Simulation summary

r2SCAN predicts that NiPt3Ga (Cmcm, No. 63) (remark: metallic, and in good metals electrons carry most of the heat) has a bulk/shear modulus ratio of 3.09, a compressional wave velocity of 4.40 km s⁻¹, a v_t of 2.09 km s⁻¹, a mean sound velocity v_m of 2.35 km s⁻¹, a Debye temperature (Θ_D) of 290 K and an amorphous limit of the lattice thermal conductivity of 0.82 W/m·K.
r2SCAN gives Sr2Rh6As5 (I4/mmm, No. 139) (remark: metallic, and in good metals electrons carry most of the heat) a bulk/shear modulus ratio of 2.45, a compressional wave velocity of 4.31 km s⁻¹, a v_t of 2.22 km s⁻¹, a mean sound velocity v_m of 2.48 km s⁻¹, a Debye temperature (Θ_D) of 278 K and an amorphous limit of the lattice thermal conductivity of 0.69 W/m·K.
r2SCAN gives Fe2P3Se (Pm, No. 6) (remark: metallic, and in good metals electrons carry most of the heat) a bulk/shear modulus ratio of 1.17, a compressional wave velocity of 7.49 km s⁻¹, a v_t of 4.73 km s⁻¹, a mean sound velocity v_m of 5.20 km s⁻¹, a Debye temperature (Θ_D) of 647 K and an amorphous limit of the lattice thermal conductivity of 1.6 W/m·K.
r2SCAN predicts that SrGa3(BO3)4 (R32, No. 155) has a bulk/shear modulus ratio of 2.80, a compressional wave velocity of 7.51 km s⁻¹, a v_t of 3.69 km s⁻¹, a mean sound velocity v_m of 4.15 km s⁻¹, a Debye temperature (Θ_D) of 574 K and an amorphous limit of the lattice thermal conductivity of 1.8 W/m·K.